compound	space group	system	theory	remark	result
the reaction AlI3* → AlI2* + I* on Al/Sc-terminated Al3Sc(111) precovered with 7.7 Br per nm²	-	1.16 nm² cell	harmonic transition-state theory on RPBE//rev-vdW-DF2	may be too fast, as any rise to the separated fragments isn't counted	log10 of the reaction probability per collision from the gas (300 °C, if the layer doesn't block it) -21.1
Ga dangling bond (backed by two As and one O) with Ge in place of the Ga near the interface of Al2O3 on Ga-terminated GaAs(001)	-	0.7 Å beneath interface 1 in GaAs, upper cation-terminated (001) GaAs–Al$_{2}$O$_{3}$ interface	TASK	one site in one model; one charge is only metastable; the same calculation in HSE06 missed its lab check	transition level above valence band of GaAs (+2/+1) -0.49 eV; transition level above valence band of GaAs (+1/0) -0.10 eV
CH$_{3}$CH* + O* → CH$_{3}$C* + OH* step on the (100) surface of Rh	-	-	harmonic transition-state theory on optB88-vdW//rev-vdW-DF2	the same calculation in rev-vdW-DF2 missed its lab check on barriers	log10 of the forward rate constant in s⁻¹ (200 °C, per site at unit coverages) 6.7; log10 of the forward rate constant in s⁻¹ (300 °C, per site at unit coverages) 7.7; log10 of the forward rate constant in s⁻¹ (400 °C, per site at unit coverages) 8.4; log10 of the backward rate constant in s⁻¹ (300 °C, per site at unit coverages) 0.7
cubic Y$_{2}$O$_{3}$	Ia$\bar{3}$, No. 206	germanium on the yttrium site (GeY), charge 0, spin 1/2, on the Y site with 6 O at a mean 2.28 Å, about C3 symmetry, nucleus: O with 3 Y at 2.17 to 2.23 Å, 2.62 Å from the atom with the most spin, mean of 3 alike	HSE06	this charge is never the stable one	net p spin on the atom (in its PAW sphere) 0.042 electrons
the aqueous cleavage of the Si-O bond of Si(OH)3-OPO(OH)2 (a cluster model of phosphosilicate glass) by H2F3⁻	-	3 further explicit waters, etchant at 1 mol/L, an alternative to the lowest path found, associative path	ωB97M-V/SMD//B3LYP-D4	this method missed its lab check	Gibbs energy barrier at 25 °C (largest rise from the reactants or any minimum reached first) 43.5 kJ/mol
hexagonal La2O3	P-3m1	vanadium (V, which isn't a vacancy) on La's site, net spin 0 μB at charge +2 and 1 μB at charge +1	DD-r2SCAN	such values missed their lab check	vertical emission energy if radiative (electron capture at charge +2) 1.80 eV; vertical photoionization energy (electron release from charge +1) 4.69 eV
α-cristobalite SiO$_{2}$(101) bearing 4.9 F per nm², subsequently dosed with 4.9 HF per nm²	-	recoil ejection of HF from the surface, centre-of-mass kick of HF away from the surface along its normal, not covalently bonded, F lying 1.21 Å below the highest atom, 1.63 nm² cell, 0 K	r²SCAN	-	F-H bond length within the group (before the kick) 0.99 Å; H-O distance at its nearest contact with the surface (before the kick) 1.46 Å; total Bader charge of the group (before the kick) -0.06 e; Bader charge of the kicked F (before the kick) -0.85 e
polar o-HfO$_{2}$ co-doped on the cation sublattice with Sc (6.25%) and W (3.12%)	-	stress-free, single Hf$_{29}$Sc$_{2}$WO$_{64}$ special quasirandom structure, collective polarization reversal through the Pbcm intermediate with oxygen crossing the cation planes	HSE06 on r2SCAN+rVV10 geometries	-	calculated band gap (at the transition state) 3.9 eV
reaction Ni(CH2CHCH2)(Cp)* → Ni(CH2CHCH2)* + (Cp)* on Al-terminated Ni2Al3(10-11)	-	-	harmonic transition-state theory on r2SCAN+rVV10//rev-vdW-DF2	the same calculation in rev-vdW-DF2 missed its lab check on barriers; DFT didn't follow the whole path	log10 of the forward rate constant in s⁻¹ (200 °C) 6.0; log10 of the forward rate constant in s⁻¹ (300 °C) 7.1; log10 of the forward rate constant in s⁻¹ (400 °C) 7.9; log10 of the backward rate constant in s⁻¹ (300 °C, per site at unit coverages) -17.4; log10 of the reaction probability per collision from the gas (300 °C) -0.1
freestanding (111)-oriented HfO$_{2}$ thin film 6 cation layers thick, cut from the ferroelectric orthorhombic Pca2_1 phase	-	polar axis c, 1 × (OH⁻ on +P face, H⁺ on −P face) per 45 Å² cell, 2 La on Hf sites and 1 O vacancy per cell, dopants in the outermost cation plane on the negative side	r2SCAN+rVV10	not checked against measurements; includes a lasting rearrangement of the host	solution energy (taking up hexagonal La2O3 and giving off monoclinic HfO2) -0.657 eV per La
amorphous In-Ga-Zn oxide (In:Ga:Zn = 1:3:2)	-	O atom (bonded to 2 Ga and 2 Zn at 1.83 to 2.11 Å), defect-free, quenched sample 6	r2SCAN with semicore states	such values missed their lab check; a learned potential made the glass	quadrupole coupling C_Q of ¹⁷O 4.09 MHz
monoclinic HfO$_{2}$	-	tungsten-magnesium pair (WHf–MgHf), ground-state structure at each charge state q	HSE06	the supercell may bias an open shell's anisotropy; not checked against measurements	change in formation energy at a hydrostatic volume change of -1.5% (charge -2, Fermi level at the valence band top) -7 meV; change in formation energy at a hydrostatic volume change of +1.5% (charge -2, Fermi level at the valence band top) 41 meV; change in formation energy at -2% biaxial strain in the (001) plane (charge -2, Fermi level at the valence band top) 41 meV; change in formation energy at +2% biaxial strain in the (001) plane (charge -2, Fermi level at the valence band top) -23 meV; change in formation energy at -1% strain under uniaxial stress along [100] (charge -2, Fermi level at the valence band top) 73 meV; change in formation energy at +1% strain under uniaxial stress along [100] (charge -2, Fermi level at the valence band top) -70 meV
elementary step HCOOH* → COOH* + H* on F-covered Ir(211) with 12.8 preadsorbed F atoms per nm²	-	supercell area of 1.09 nm²	rev-vdW-DF2	the layer rearranges into a higher form than its reference, and a lower one may exist	C-H distance in the transition state (breaking bond) 1.38 Å; magnitude of the transition state's imaginary frequency (rigid slab) 547 cm-1; net Bader charge on the adsorbate in the transition state 0.20 e; zero-point correction to the forward barrier -0.20 eV
aqueous reaction Si(NH$_{2}$)$_{3}$-NH$_{2}$ + F⁻ (Si–N cleavage, SiN_x cluster model)	-	+1 explicit H2O, [etchant] = 1 M, associative route	DLPNO-CCSD(T)/CBS//B3LYP-D4 plus ωB97M-V/SMD solvation	this method missed its lab check; with so few waters the separated reactants lie too high, so the etchant seems too reactive	Gibbs energy of the reactant complex relative to the separated reactants (25 °C) 19.3 kJ/mol; Gibbs energy of the first transition state relative to the separated reactants (Si-F forms, 25 °C) 46.8 kJ/mol; Gibbs energy of the first intermediate relative to the separated reactants (adduct, 25 °C) 23.1 kJ/mol; Gibbs energy of the second transition state relative to the separated reactants (H transfer, 25 °C) 28.0 kJ/mol; Gibbs energy of the second intermediate relative to the separated reactants (adduct, 25 °C) 24.3 kJ/mol; Gibbs energy of the third transition state relative to the separated reactants (Si-N breaks, 25 °C) 54.7 kJ/mol
OH-terminated m-ZrO$_{2}$($\bar{1}$11) (4.5 bridging OH nm⁻²)	-	surface O atom (bonded to Zr, and to B of the adsorbate; accepting an H bond from O; 0.3 Å above the adsorbate-free surface's top heavy atom) beside the adsorbed product of the step O-H* + BCl3 → O-BCl2* + HCl, coverage 0.75 × 10¹⁴ cm⁻²	HSE06 ΔSCF on r2SCAN+rVV10 geometries	its lab check passed, but had no case like this; the product may have lower forms	core-level O 1s binding energy (from the vacuum level of the adsorbate-free surface, calibrated to one measured line) 534.84 eV; core-level O 1s binding-energy shift (relative to the substrate's own line) 0.20 eV
a-InGaZnO (In:Ga:Zn = 5:1:3)	-	O atom (neighbours In at 2.08 Å (which has 4 O), In at 2.09 Å (5 O), In at 2.10 Å (6 O); 3.45 Å from the defect) at an O vacancy holding one H (charge 0; as H on metal; the missing O was bonded to 2 In and 2 Zn; nearest metals Zn at 2.0 Å, In at 2.1 Å, In at 2.1 Å, Zn at 3.2 Å and Zn at 3.5 Å)	LAK on r2SCAN geometries	a learned potential made the glass; it may ionize in a larger cell; this form is never the stable one in HSE06	net s spin on the atom (in its PAW sphere) 0.006 electrons; net p spin on the atom (in its PAW sphere) 0.047 electrons
ferroelectric t-PbZr$_{0.5}$Ti$_{0.5}$O$_{3}$(001) (P4mm) between (001)-oriented copper plates with no voltage across them	-	16 cation planes thick, ending in (Zr,Ti)O2 below and PbO above, ordered alloy, fcc Cu strained to fit the film, single domain, polarized away from the top interface, planes counted from the interface that the polarization points away from	r2SCAN+rVV10	not checked against measurements; an interface reacted	mean cation Bader charge in cation plane 13 1.40 e; mean cation Bader charge in cation plane 14 2.46 e; mean cation Bader charge in cation plane 15 1.39 e; mean cation Bader charge in cation plane 16 2.27 e
wurtzite AlN	P63mc	Hf on Al's site next to interstitial N, charge +1, C1 but nearly Cs symmetry	RPBE at r2SCAN's lattice	the structure changed as it relaxed	bond length N-N (at the defect) 1.371 Å
bare Mo(110) surface	-	C atom (bonded to H and 2 C, and to 2 Mo of the surface; one of 2 alike) of intact adsorbed (benzene)(1,3-cyclohexadiene)ruthenium, coverage 0.89 × 10¹⁴ cm⁻²	r2SCAN ΔSCF on r2SCAN+rVV10 geometries	not checked against measurements; partly dissociated, with a bond stretched by over 18%	core-level C 1s binding-energy shift (relative to C bonded to H, 2 C and Ru in gaseous Ru(C6H6)(chd), a weighted mean over 7 such atoms, after adding the adsorbate-free surface's work function) -0.78 eV; initial-state part of the C 1s shift (relative to C bonded to H, 2 C and Ru in gaseous Ru(C6H6)(chd), a weighted mean over 7 such atoms, after adding the adsorbate-free surface's work function) 1.79 eV; final-state (screening) part of the C 1s shift (relative to C bonded to H, 2 C and Ru in gaseous Ru(C6H6)(chd), a weighted mean over 7 such atoms, after adding the adsorbate-free surface's work function) -2.57 eV
amorphous In-Ga oxide (In:Ga = 2:1)	-	O atom (bonded to 3 In; 1.80 Å from the defect) at interstitial H (charge +1; as a hydroxyl; nearest metals In at 2.5 Å, In at 2.5 Å, In at 2.8 Å, In at 3.0 Å and In at 3.1 Å)	HSE06 on r2SCAN geometries	such values missed their lab check; a learned potential made the glass; the sign means little, as η is near 1	quadrupole coupling C_Q of ¹⁷O 2.94 MHz
substrate-free film of 6 cation layers cut parallel to (001) from crystalline SnO$_{2}$ of the α-PbO$_{2}$ structure type (Pbcn)	-	hkl for a 4.7 × 5.7 × 5.2 Å cell, 2×1 in-plane cell, +3 HF per face per 54 Å²	r2SCAN+rVV10	not checked against measurements	mean cation Bader charge in cation layer 1 (counted from the surface, mean of both faces) 2.60 e; mean cation Bader charge in cation layer 2 (counted from the surface, mean of both faces) 2.59 e; mean cation Bader charge in cation layer 3 (counted from the surface, mean of both faces) 2.59 e
hexagonal TaN	P$\bar{6}$m2, No. 187	(10$\bar{1}$0) cleavage with O replacing N atoms at the fracture plane, WC-type lattice, O density 2.95 nm⁻² or 1 in 4 primitive plane cells, charge-neutral cell, cut between atomic layers 1.70 Å apart, exposing N on one side and Ta on the other	r²SCAN	r2SCAN probably overstates the clean faces' magnetism	rigid separation energy (at a rigid opening of 0.25 Å) 0.655 J/m²; rigid separation energy (at a rigid opening of 0.45 Å) 1.692 J/m²; rigid separation energy (at a rigid opening of 0.52 Å) 2.092 J/m²; rigid separation energy (at a rigid opening of 0.65 Å) 2.827 J/m²; rigid separation energy (at a rigid opening of 0.9 Å) 4.051 J/m²; rigid separation energy (at a rigid opening of 1.4 Å) 5.235 J/m²
θ-Al2O3	C2/m	F on O's site next to N on O's site, charge +1, spin 1/2, on the O site with 3 Al at a mean 1.83 Å and the O site with 3 Al at a mean 1.79 Å, about C1 symmetry, nucleus: Al with 4 O at 1.86 to 1.99 Å and 1 N at 1.88 Å, 1.88 Å from the atom with the most spin	PBEsol on HSE06 geometries	the sign means little, as η is near 1	quadrupole coupling eQVzz/h of ²⁷Al -11.8 MHz
In vacancy near the interface of pseudomorphic In$_{0.5}$Ga$_{0.5}$As on InP(001)	-	2.2 Å deep in In$_{0.5}$Ga$_{0.5}$As, measured from interface 1, 4-fold coordinated by As	HSE06	one site in one model; a metastable level; the defect moves or rebonds away from this site; this method missed its lab check	transition level above valence band of In0.5Ga0.5As (+3/+2) 0.14 eV; transition level below conduction band of In0.5Ga0.5As (+3/+2) 0.37 eV; transition level above valence band of InP (+3/+2) 0.60 eV; transition level below conduction band of InP (+3/+2) 0.72 eV
zincblende GeSi	-	iridium on the germanium site (IrGe), ordered approximant, 1×10²⁶ neutral defects/m³, unpaired electrons per defect: 1	r2SCAN + T-matrix and Boltzmann transport	this method missed its lab check; leaves out scattering by the defect's spin or reorientation; the real, disordered material conducts heat much less well	lattice thermal conductivity at 200 K 40.5 W/(m K); lattice thermal conductivity at 400 K 26.3 W/(m K); lattice thermal conductivity at 600 K 20.7 W/(m K)
rutile GeO$_{2}$	P4$_{2}$/mnm, No. 136	aluminum-aluminum pair (AlGe–AlGe), charge -1, spin 1/2, about Cs symmetry, nucleus: O with 1 Ge at 1.97 Å and 2 Al at 1.97 to 2.01 Å, with the most spin	HSE06	-	net p spin on the atom (in its PAW sphere) 0.663 electrons
clean MgO(100)	-	band of the rock of CH3 bonded to N (the highest in wavenumber of 3 such; one mode per cell) at the reacting site after the step SiMe3(NMe2) → SiMe3* + NMe2*, 1.4 nm² surface cell	HSE06-D3(BJ)	such values missed their lab check in r2SCAN+rVV10; the product may have lower forms	harmonic wavenumber 1235 cm-1
clean C54 TiSi$_{2}$(001) surface	-	O atom (bonded to C and Si, and to Ti of the surface; one of 2 alike) of intact adsorbed Si(OEt)4, coverage 0.64 × 10¹⁴ cm⁻²	PBEsol ΔSCF on r2SCAN+rVV10 geometries	not checked against measurements; the thin slab distorts; the surface is metastable, as it has a lower form	core-level O 1s binding-energy shift (relative to O bonded to C and Si in gaseous Si(OEt)4, after adding the adsorbate-free surface's work function) -1.97 eV
decomposition of SiHCl$_{3}$* to SiHCl$_{2}$* + Cl* over Co/Si-terminated CoSi(100) in the presence of coadsorbed CH$_{2}$CHCH$_{2}$ (3.4 nm⁻²)	-	supercell area of 1.17 nm²	harmonic transition-state theory on rev-vdW-DF2	this method missed its lab check on clean surfaces' barriers; the barrier may be too high, as the path starts above the reactants' lowest state; the layer rearranges into a higher form than its reference, and a lower one may exist; the barrier may be too low, as DFT didn't follow the whole path	log10 of the reaction probability per collision from the gas (300 °C, if the layer doesn't block it) -3.8
4H-SiC	-	vacancy-boron pair (VC–BC), kk configuration on C sites, total magnetic moment 0 μ_B for q = +1 and 1 μ_B for q = 0	HISS	-	mass-weighted displacement ΔQ between the charge states (+1/0) 1.84 amu^½ Å; largest displacement of an atom between the charge states (+1/0) 0.18 Å
Pca2₁ Hf$_{0.5}$Zr$_{0.5}$O$_{2}$ with 6.25% Ba on cation sites, compensated by vacancies on 3.12% of O sites	-	in-plane cell vectors of the polar phase's (111) plane scaled by +2% biaxial strain, own orientation of lowest energy, one special quasi-random Hf$_{15}$Zr$_{15}$Ba$_{2}$O$_{62}$ cell	r2SCAN+rVV10	the best-oriented polar phase is strongly distorted	mean Bader charge of Ba 1.54 e; mean Bader charge of Hf 2.72 e; mean Bader charge of Zr 2.68 e; mean Bader charge of O -1.36 e
O_i in amorphous InGaZnO$_{4}$ generated with a cooling rate of 270 K/ps	-	at a site where it rests at charge 0 as a peroxide ion, with O bonded to Zn at 2.01 Å, Zn at 2.05 Å, In at 2.34 Å, and O bonded to Zn at 2.06 Å, Ga at 2.14 Å	HSE06 (relaxed in HSE06)	a learned potential made the glass; not checked against measurements, and a related check on crystals missed; one site in one model; includes a lasting rearrangement of the glass; a lower form of another sort isn't counted	effective correlation energy U -0.98 eV